compound & symmetry & case & method & remark & result \\
\hline
wurtzite-stannite Cu₂ZnSiSe₄ & - & germanium at the copper position (GeCu), substitution level 1/8 & DFT-r2SCAN & doubtful & total spin magnetic moment of the cell 0.333 Bohr magnetons; largest on-site spin moment 0.081 Bohr magnetons \\
InAl₃As₃Sb (112̄0) surface & P3m1, #156 & 10.4-Å-thick slab & N12-SX & - & valence band maximum below the vacuum level 5.18 eV \\
InTaO₄ & C2/m, #12 & tungsten at the tantalum position (WTa), substitution level 1/6 & DFT-r2SCAN & doubtful: two programs disagree under PBEsol & largest on-site spin moment 0.417 Bohr magnetons \\
HfWO₄ & C2/m, #12 & - & PET-OMAD-S+D3(BJ) (machine-learned potential) & - & volume per atom 13.1 Å³ per atom \\